Calculations on LiAl3P2S2 (Pmc21) with DFT (r2SCAN) yield a calculated hydrostatic deformation potential of the lowest direct gap (dE_g^dir/dlnV) of 0.12 eV.
With r2SCAN+rVV10, we obtain for PbLuCuS3 (Cmcm) a calculated hydrostatic deformation potential of the lowest direct gap (dE_g^dir/dlnV) of -0.77 eV.